First-principles data

formula, system, functional, remark, ⁷¹Ga NMR quadrupolar coupling parameter C_Q [MHz], quadrupole asymmetry parameter η
low-density non-crystalline InGaZnO4 (mass density 5.53 g/cm³), "Ga atom (bonded to 4 O; 3.40 Å from the defect) at an O vacancy holding one H (charge -1; as H on metal; the missing O was bonded to 1 In, 1 Ga and 2 Zn; nearest metals Ga at 1.9 Å, Zn at 2.0 Å, In at 2.2 Å, Zn at 2.7 Å and Ga at 3.5 Å)", r2SCAN, "such values missed their lab check; a learned potential made the glass; it may ionize in a larger cell; metals trap two of the electrons, and in HSE06 such forms are almost never as stable as charge +1", 11.6, 0.61